Simulation summary

conversion of surface-bound cyclo[C(C)CHCHCHCH] to cyclo[C(C)CCHCHCH] by O adatoms, with OH* as co-product, on Ru(0001); optB88-vdW//rev-vdW-DF2 (remark: not checked against measurements); surface reaction energy ΔE, each adsorbate in its own cell: 1.03 eV
reaction Rh(acac)(cod)* → Rh(CH3C(O)CHC(CH2)O)(cod)* + H* on Rh(111), acac: acetylacetonate, cod: 1,5-cyclooctadiene; optB88-vdW//rev-vdW-DF2 (remark: this method puts whole depositions too far uphill); surface reaction energy ΔE, each adsorbate in its own cell: -0.22 eV
elementary step CHOH* → CH* + OH* on Al-terminated γ-phase TiAl(110); optB88-vdW//rev-vdW-DF2 (remark: not checked against measurements); surface reaction energy ΔE, each adsorbate in its own cell: -2.17 eV
surface reaction Al(CH3)2(ads) + WCl5(ads) → Al(CH3)2Cl(ads) + WCl4(ads) on W(110); rev-vdW-DF2 (remark: this method puts whole depositions too far uphill); surface reaction energy ΔE, each adsorbate in its own cell: -0.53 eV
clean Mo(110) surface, reaction SiMe3Cl → C3H8ClSi* + H* (by C-H scission; SiMe3Cl = chlorotrimethylsilane), lateral cell area: 1.12 nm²; rev-vdW-DF2//r2SCAN+rVV10 (remark: not checked against measurements); ΔE_rxn (separated reactants → adsorbed products, surface annealed): -1.51 eV
amorphous SiO2 with 4.1 OH per 100 Å² of surface, reaction O-H* + Hf(OiPr)4 → O-Hf(OiPr)3* + iPrOH (Hf(OiPr)4 = tetraisopropoxohafnium), lateral cell area: 1.45 nm²; rev-vdW-DF2//r2SCAN+rVV10 (remark: not checked against measurements; one patch of a glass that a learned potential made; the slab has a lower form); energy of the adsorbed products relative to the separated reactants: -1.93 eV; reaction energy from the separated reactants to the separated products: -1.12 eV; product desorption energy: 0.81 eV
otherwise hydrogen-terminated Si(111) surface, reaction Br* + H* → HBr(g) (recombinative desorption) at two neighbouring top atoms (Ge-Br and Ge-H), 1.15 nm² slab cell; RPBE//r2SCAN+rVV10 (remark: not checked against measurements); reaction energy ΔEr to the isolated products: 2.15 eV; pre-desorption reaction energy (to adsorbed products): 2.16 eV; E_des of the gaseous product: -0.01 eV
elementary step cyclo[C(CH2CH3)CH2CH2CH2CH2]* → cyclo[C(CH2CH3)CH2CH2CH2CH]* + H* on the Al/Ir-terminated IrAl(110) surface; rev-vdW-DF2 (remark: not checked against measurements); surface reaction energy ΔE, each adsorbate in its own cell: -0.79 eV
the reaction Mo(NH)F* + H* → Mo(NH)* + HF* on Mo/N-terminated β-Mo2N(001); r2SCAN+rVV10//rev-vdW-DF2 (remark: this method puts whole depositions too far uphill; the program warned about an electronic state); surface reaction energy ΔE, each adsorbate in its own cell: 2.68 eV
conversion of surface-bound cyclo[CH(O)CH2CH2CHCHCH2CH2CH] to cyclo[CCH(O)CH2CH2CHCHCH2CH2] by O adatoms, with OH* as co-product, on Ir(111); optB88-vdW//rev-vdW-DF2 (remark: not checked against measurements); surface reaction energy ΔE, each adsorbate in its own cell: -0.16 eV
amorphous HfO2 with 6.7 OH per 100 Å² of surface, reaction O-H* + SiMe3(NMe2) → O-SiMe3* + HNMe2 (SiMe3(NMe2) = (dimethylamino)trimethylsilane), lateral cell area: 1.19 nm²; ωB97M-V//r2SCAN+rVV10 (remark: not checked against measurements; one patch of a glass that a learned potential made); energy of the adsorbed products relative to the separated reactants: -1.08 eV
the reaction CH3* → CH2* + H* on Al-terminated θ-CuAl2(001) precovered with 4.1 CH3 per nm², 1.46 nm² cell; RPBE//rev-vdW-DF2 (remark: not checked against measurements; the surface itself rearranges); surface reaction energy ΔE, each adsorbate in its own cell: -0.13 eV